Simulation summary

t-phase (P42/nmc) HfO₂ with Al and Ti dopants on 6.25% and 3.12% of the cation sites and compensating vacancies on 1.56% of the O sublattice, zero external stress, random alloy modelled by one Hf₂₉Al₂TiO₆₃ SQS / r²SCAN+rVV10 (remark: the tetragonal cell is distorted, and is tetragonal only on average) / calculated density 9.936 g/cm³ / effective frequency of the polar phonons 264 cm-1
bare CoSi2(111), ending in a Si-Co-Si trilayer, Al atom (bonded to 3 C, and to Si and Co of the surface) of intact adsorbed AlMe3, coverage 0.91 per nm² / r²SCAN ΔSCF on r²SCAN+rVV10 geometries (remark: its lab check passed, but had no case like this; its calibration, in a metal, may not carry over; at best metastable, as a reacted form is lower) / binding energy of the Al 2p3/2 photoemission line (zero at the Fermi level, calibrated using one measured line) 72.51 eV
Mo(110) (clean surface), reaction Si(NCO)4 → Si(NCO)3* + NCO*, in-plane cell area 1.12 nm² / r²SCAN+rVV10 / transition-state Bader charge of the reacting Mo atom 0.22 e / transition-state Bader charge of the reacting Si atom 2.37 e / transition-state Bader charge of the reacting N atom -1.20 e
aqueous-phase [Cu(NO₂)(H₂O)₅]+, octahedral, doublet, ligand bound by 1 N; ligand, in any protonation state: nitrite / ωB97M-V/SMD//B3LYP-D4 with no outer waters / net atomic charge of copper from intrinsic atomic orbitals 1.38 e / IAO charge on the NO₂ ligand -0.70 e / average IAO charge per water ligand 0.06 e / charge of the most positive hydrogen atom in the intrinsic atomic orbital basis 0.440 e / Nα − Nβ on Cu 0.74
amorphous SiBCN with 8% H (modelled as Si28B24N54C8H10), reaction B-C + NH3 → B-NH2 + H-C of one molecule with one B-C bond, at one 1.62 Å bond picked as typical, with the attacked B bonded to 2 N and 1 C, and the leaving C to 3 B and 1 Si at angles of 104°, 113° and 133° to the bond / r²SCAN+rVV10 (remark: barely checked against measurements; the glass is a bond-switching model; this glass's gap and easiest reactions may be those of defects; probably about 0.2 eV too low, to judge by coupled cluster on molecules) / barrier height ΔE‡ relative to the infinitely separated molecule and glass 2.02 eV
amorphous TiO₂ (4.1 OH/nm²) after the reaction Mo(CO)₆ → Mo(CO)₅* + CO, H2 adsorbed, in-plane cell area 1.46 nm² / r²SCAN+rVV10 (remark: one patch of a glass that a learned potential made) / μ_cell(after adsorption) − μ_cell(before adsorption), positive for the positive end outward 0.00 e Å / ZPE correction to the adsorption energy 0.05 eV / harmonic adsorption entropy at 250 °C and 1 bar -66 J/(mol K)
amorphous Si₃N₄ with 4.3×10¹⁴ cm⁻² NH₂ and 4.3×10¹⁴ cm⁻² NH, reaction [C4H7O2]* + MoO2Cl2 → Cl* + [C4H7O2]MoO2Cl at a full inhibitor layer of butanoic acid (bound by nPrCOOH + NH2* → C4H7O2* + NH3; 4.3 per nm²), less one molecule per cell,, in-plane cell area 1.16 nm² / r²SCAN+rVV10 (remark: not checked against measurements; its edge-sharing tetrahedra may be unusually reactive; one patch of a glass that a learned potential made; the slab has a lower form) / reaction energy to the adsorbed products, relative to the separated reactants -0.14 eV / energy of the separated products relative to the separated reactants 0.65 eV
free pair of neutral molybdenum and lanthanum atoms, lowest-energy spin-unrestricted solution found / scalar-relativistic r²SCAN / spin-squared expectation value ⟨S²⟩ at 1.4 Å 0.75 / spin-squared expectation value ⟨S²⟩ at 1.5 Å 0.75 / spin-squared expectation value ⟨S²⟩ at 1.6 Å 0.75 / spin-squared expectation value ⟨S²⟩ at 1.8 Å 0.76 / spin-squared expectation value ⟨S²⟩ at 2 Å 3.80 / spin-squared expectation value ⟨S²⟩ at 2.2 Å 3.92
N occupying the oxygen site in underdense a-InGaZnO₄ (ρ = 5.53 g cm⁻³), O site, original bond lengths 1.85 Å (Ga), 1.87 Å (Zn), 1.97 Å (Zn) / DD-PBE0 (remark: a learned potential made the glass; not checked against measurements, and a related check on crystals missed; a single hole may be bound too weakly; one site in one model) / correlation energy U 1.07 eV
amorphous WO3 with 4.1 OH per nm² (a model of tungsten's native oxide), reaction pyridine → C5H5N(H)* (in which the surface's O-H bond parts, with what it took from the surface in brackets), 1.46 nm² cell / optB88-vdW//r²SCAN+rVV10 (remark: not checked against measurements; one patch of a glass that a learned potential made) / reaction energy to the adsorbed products, relative to the separated reactants -1.47 eV
anatase TiO₂:Si (1 Si_Ti per 8 f.u.), Cm phase under -2% (101) epitaxial strain / HSE06 on r²SCAN+rVV10 geometries (remark: not checked against measurements) / calculated VBM–CBM gap 3.4 eV
Σ7 (321)[-111] symmetric tilt grain boundary in fcc Rh / RPBE (remark: the same calculation in r2SCAN missed its lab check) / σGB (grain boundary energy) 1.233 J/m²
amorphous indium-gallium oxide (1:1 In:Ga), Ga atom (bonded to 5 O; 3.12 Å from the defect) at interstitial H (charge -1; as H on metal; nearest metals In at 1.8 Å, Ga at 2.7 Å, In at 2.8 Å, Ga at 2.9 Å and Ga at 3.1 Å) / r2SCAN meta-GGA (remark: such values missed their lab check; a learned potential made the glass; usually not the lowest form at this charge; the sign means little, as η is near 1) / C_Q(⁷¹Ga) 13.1 MHz / quadrupolar asymmetry parameter ηQ 0.95
Mn at the Σ13 (431)[-111] symmetric tilt grain boundary in fcc Cu, substituting for Cu, 1.02 solute atoms per nm² / PBEsol + Landauer transport (remark: the same calculation in r2SCAN missed its lab check on pure metals' clean boundaries; the functionals differ widely on the added resistance; what a magnetic solute adds depends strongly on the functional; may not be converged) / change in specific resistance relative to the clean grain boundary 0.029 fΩ m² / areal resistance 0.170 fΩ m² / electron reflection coefficient R (mean) 16.4 % / area-normalized Landauer conductance 0.9675 ×10¹⁵ S/m²
the reaction CH3C(CH3)N* → CH3C(CH2)N* + H* on Ni(111) / optB88-vdW//rev-vdW-DF2 (remark: the same calculation in rev-vdW-DF2 missed its lab check) / activation barrier relative to the adsorbed reactant 0.93 eV
gaseous WCl4(OH)⁺, singlet, cation of: tetrachloro(hydroxo)tungsten / ωB97X-D3(BJ) / W partial atomic charge (Hirshfeld) 0.74 e / lowest Hirshfeld partial charge on any Cl atom 0.01 e / maximum Hirshfeld atomic charge q_max(Cl) 0.06 e / charge on the hydroxy group from Hirshfeld population analysis 0.07 e